rhombohedral LaCuO₃, substitutional Na on the Cu site (NaCu), 1 in every 8 substituted; PBEsol+DMFT; largest long-lived d-shell local moment in the paramagnetic state 0.097 μ_B; largest instantaneous d-shell magnetic moment 0.939 μ_B
orthorhombic Co₂PtCu₂ (space group #71), (110)-oriented surface, 4.2 Å slab; PBEsol+DMFT; largest long-lived d-shell local moment in the paramagnetic state 1.463 μ_B; largest instantaneous d-shell magnetic moment 1.822 μ_B; m*/m_band 3.966
tetragonal Y₂MnPt₃Si₄ (space group #115); PBEsol+DMFT; largest long-lived d-shell local moment in the paramagnetic state 1.213 μ_B; largest instantaneous d-shell magnetic moment 2.266 μ_B
GeCr2VSe6 (space group R3), neutral H interstitial, 40-atom cell; PBEsol+DMFT; largest long-lived d-shell local moment in the paramagnetic state 3.280 μ_B; largest instantaneous d-shell magnetic moment 3.503 μ_B
δ-Pd2Al3 (space group P-3m1), V substituting for Pd, 1 in 18; PBEsol+DMFT; largest long-lived d-shell local moment in the paramagnetic state 2.838 μ_B; largest instantaneous d-shell magnetic moment 3.193 μ_B
tetragonal FeIr₃ (space group #123), substitutional Y on the Ir site (YIr) (site 2 of 2), 1 in every 24 substituted; PBEsol+DMFT; largest long-lived d-shell local moment in the paramagnetic state 1.019 μ_B; largest instantaneous d-shell magnetic moment 2.127 μ_B
W2Ru2CoPdSi6 (space group Fmm2); PBEsol+DMFT; largest long-lived d-shell local moment in the paramagnetic state 0.056 μ_B; largest instantaneous d-shell magnetic moment 1.435 μ_B; m*/m_band 1.043
trigonal BaNbP₂O₈ (space group #164); PBEsol+DMFT; largest long-lived d-shell local moment in the paramagnetic state 0.877 μ_B; largest instantaneous d-shell magnetic moment 1.486 μ_B
cubic Laves phase YCo₂; PBEsol+DMFT; largest long-lived d-shell local moment in the paramagnetic state 0.345 μ_B; largest instantaneous d-shell magnetic moment 1.486 μ_B
tetragonal TiAu₂ (space group #139), substitutional Mo on the Au site (MoAu), 1 in every 18 substituted; PBEsol+DMFT; largest long-lived d-shell local moment in the paramagnetic state 0.575 μ_B; largest instantaneous d-shell magnetic moment 1.787 μ_B
tetragonal FeAlO₄ (space group #109), (110)-oriented surface, 8.7 Å slab; PBEsol+DMFT (remark: not the ground state); largest long-lived d-shell local moment in the paramagnetic state 2.872 μ_B; largest instantaneous d-shell magnetic moment 3.130 μ_B
Mn5Al8 (space group R3m), Si substituting for Al (next to 8 Al and 3 Mn), 1 in 16; PBEsol+DMFT; largest long-lived d-shell local moment in the paramagnetic state 0.709 μ_B; largest instantaneous d-shell magnetic moment 2.084 μ_B
KMnSbCl6 (space group P312), neutral K interstitial, 27-atom cell; PBEsol+DMFT; largest long-lived d-shell local moment in the paramagnetic state 4.867 μ_B; largest instantaneous d-shell magnetic moment 4.880 μ_B
Co2RhPd12 (space group C2/m); PBEsol+DMFT; largest long-lived d-shell local moment in the paramagnetic state 1.864 μ_B; largest instantaneous d-shell magnetic moment 2.023 μ_B
LaNiN (space group P42/mmc); PBEsol+DMFT; largest long-lived d-shell local moment in the paramagnetic state 0.016 μ_B; largest instantaneous d-shell magnetic moment 0.874 μ_B
MnFe₆Al₅, (010) thin film, thickness ≈ 12 Å, indexed as {110} in the underlying cubic cell, Ga substituted for the outermost Al; PBEsol+DMFT; largest long-lived d-shell local moment in the paramagnetic state 2.322 μ_B; largest instantaneous d-shell magnetic moment 2.814 μ_B